{"compound": "Y2NBi", "space_group": "P4/nmm", "method": "GGA-PBEsol", "electronic DOS in a window of about ±0.2 eV centered on the Fermi energy [states/eV per atom]": 0.118, "Hill shear modulus [GPa]": 32.83, "Hill-averaged Young's modulus [GPa]": 86.20, "elastic constant C11 [GPa]": 129.3, "elastic constant C12 [GPa]": 105.8, "elastic constant C13 [GPa]": 25.28}
{"compound": "Au4In2Sb", "space_group": "R-3m", "system": "(10-11) surface, 9.4 Å film", "method": "r²SCAN", "electronic DOS in a window of about ±0.2 eV centered on the Fermi energy [states/eV per atom]": 0.374}
{"compound": "PdAg", "space_group": "#187", "method": "OFR2", "electronic DOS in a window of about ±0.2 eV centered on the Fermi energy [states/eV per atom]": 0.467, "average v_F [10⁵ m/s]": 6.591}
{"compound": "Ag3In(10-10)", "space_group": "#194", "system": "thickness t = 10.2 Å", "method": "r²SCAN", "remark": "doubtful", "electronic DOS in a window of about ±0.2 eV centered on the Fermi energy [states/eV per atom]": 0.295}
{"compound": "Pd4Au3Sn", "space_group": "I4/mmm", "system": "(100) surface, 4.2 Å film", "method": "GGA-PBEsol", "remark": "doubtful", "electronic DOS in a window of about ±0.2 eV centered on the Fermi energy [states/eV per atom]": 0.565}
{"compound": "BaYPt2(110)", "space_group": "#123", "system": "thickness t = 7.5 Å", "method": "LDA", "remark": "doubtful", "electronic DOS in a window of about ±0.2 eV centered on the Fermi energy [states/eV per atom]": 0.567}
{"compound": "Ta2WMn", "space_group": "#123", "method": "vdW-DF-cx", "electronic DOS in a window of about ±0.2 eV centered on the Fermi energy [states/eV per atom]": 0.581, "average v_F [10⁵ m/s]": 5.028}
{"compound": "Au3Ag7", "space_group": "#12", "method": "HSE12s", "remark": "doubtful", "electronic DOS in a window of about ±0.2 eV centered on the Fermi energy [states/eV per atom]": 0.183}
{"compound": "Ti2Mo2Ru(110)", "space_group": "#139", "system": "thickness t = 6.5 Å", "method": "HSE", "electronic DOS in a window of about ±0.2 eV centered on the Fermi energy [states/eV per atom]": 0.552}
{"compound": "AgSn4Se5(110)", "space_group": "#87", "system": "thickness t = 13.0 Å", "method": "BLYP", "electronic DOS in a window of about ±0.2 eV centered on the Fermi energy [states/eV per atom]": 0.366}
{"compound": "Ag4ZnIn2(100)", "space_group": "#12", "system": "thickness t = 5.8 Å", "method": "r²SCAN", "remark": "doubtful", "electronic DOS in a window of about ±0.2 eV centered on the Fermi energy [states/eV per atom]": 0.394}
{"compound": "Zr2MoGe2", "space_group": "#127", "method": "HISS+SOC", "electronic DOS in a window of about ±0.2 eV centered on the Fermi energy [states/eV per atom]": 0.216}
{"compound": "RhNi3Si2(010)", "space_group": "#26", "system": "thickness t = 6.9 Å", "method": "HSE", "electronic DOS in a window of about ±0.2 eV centered on the Fermi energy [states/eV per atom]": 0.239}
{"compound": "AgCu7", "space_group": "#139", "method": "vdW-DF3-opt2", "electronic DOS in a window of about ±0.2 eV centered on the Fermi energy [states/eV per atom]": 0.302}
{"compound": "ordered Ta0.2Nb0.8Mn", "space_group": "#123", "method": "vdW-DF3-opt1", "electronic DOS in a window of about ±0.2 eV centered on the Fermi energy [states/eV per atom]": 0.324}
{"compound": "W3Cr(110)", "space_group": "#225", "system": "thickness t = 6.5 Å", "method": "r²SCAN+rVV10", "remark": "doubtful", "electronic DOS in a window of about ±0.2 eV centered on the Fermi energy [states/eV per atom]": 0.900}
{"compound": "LiSrZnF6(11-20)", "space_group": "#149", "system": "thickness t = 10.3 Å", "method": "HSE12s", "electronic DOS in a window of about ±0.2 eV centered on the Fermi energy [states/eV per atom]": 0.664}
{"compound": "Zr5C4N", "space_group": "#71", "method": "GGA-PBEsol", "electronic DOS in a window of about ±0.2 eV centered on the Fermi energy [states/eV per atom]": 0.178}
{"compound": "Nb2GaN(10-10)", "space_group": "#194", "system": "thickness t = 10.8 Å", "method": "GGA-PBEsol", "electronic DOS in a window of about ±0.2 eV centered on the Fermi energy [states/eV per atom]": 0.550}
{"compound": "YAu2Ga2", "space_group": "I4/mmm", "method": "r²SCAN", "electronic DOS in a window of about ±0.2 eV centered on the Fermi energy [states/eV per atom]": 0.432}
{"compound": "NbWMo", "system": "film with its surfaces parallel to the (110) planes, ~8 Å slab cut parallel to the {10-10} planes of the hexagonal parent structure", "method": "optB88-vdW", "electronic DOS in a window of about ±0.2 eV centered on the Fermi energy [states/eV per atom]": 0.905}
{"compound": "LaPt2Ga", "space_group": "#194", "method": "HSE", "electronic DOS in a window of about ±0.2 eV centered on the Fermi energy [states/eV per atom]": 0.395}
{"compound": "Ca2YGa6", "system": "film with its surfaces parallel to the (10-10) planes, ~13 Å slab cut parallel to the {11-20} planes of the hexagonal parent structure", "method": "GGA-PBEsol", "electronic DOS in a window of about ±0.2 eV centered on the Fermi energy [states/eV per atom]": 0.535}
{"compound": "Co2PtSi2", "system": "(100) film, about 13 Å thick (on the ordered crystal's own axes), with Ni for the outermost Co", "method": "HSE", "electronic DOS in a window of about ±0.2 eV centered on the Fermi energy [states/eV per atom]": 0.421}
{"compound": "ScZrZn2(110)", "space_group": "#225", "system": "thickness t = 9.3 Å", "method": "HSE", "electronic DOS in a window of about ±0.2 eV centered on the Fermi energy [states/eV per atom]": 0.631}
{"compound": "AlSnS2(100)", "space_group": "#140", "system": "thickness t = 3.9 Å", "method": "LDA", "remark": "doubtful", "electronic DOS in a window of about ±0.2 eV centered on the Fermi energy [states/eV per atom]": 0.432}
{"compound": "Pt2AuZn6(001)", "space_group": "#12", "system": "thickness t = 15.7 Å", "method": "r²SCAN", "electronic DOS in a window of about ±0.2 eV centered on the Fermi energy [states/eV per atom]": 0.220}
{"compound": "Cu3ZnAl2(001)", "space_group": "#74", "system": "thickness t = 12.5 Å", "method": "GGA-PBEsol", "electronic DOS in a window of about ±0.2 eV centered on the Fermi energy [states/eV per atom]": 0.277}
{"compound": "ZrTi2Ru3", "space_group": "P4/mmm", "system": "(110) surface, 4.4 Å film", "method": "GAM", "electronic DOS in a window of about ±0.2 eV centered on the Fermi energy [states/eV per atom]": 0.897}
{"compound": "CaMnFeGe2", "space_group": "I-4m2", "system": "(100) surface, 3.9 Å film", "method": "r²SCAN+SOC", "electronic DOS in a window of about ±0.2 eV centered on the Fermi energy [states/eV per atom]": 0.500, "highest spin magnetic moment among all atomic sites [μB]": 3.456, "max. abs. orbital moment on a single atom [μB]": 0.038}
{"compound": "Ta4WMn5", "space_group": "P4/mmm", "system": "(101) surface, 11.8 Å film", "method": "GGA-PBEsol", "electronic DOS in a window of about ±0.2 eV centered on the Fermi energy [states/eV per atom]": 0.730}
{"compound": "BaSrPtZn(11-20)", "space_group": "#160", "system": "thickness t = 6.7 Å", "method": "r²SCAN+SOC", "electronic DOS in a window of about ±0.2 eV centered on the Fermi energy [states/eV per atom]": 0.629}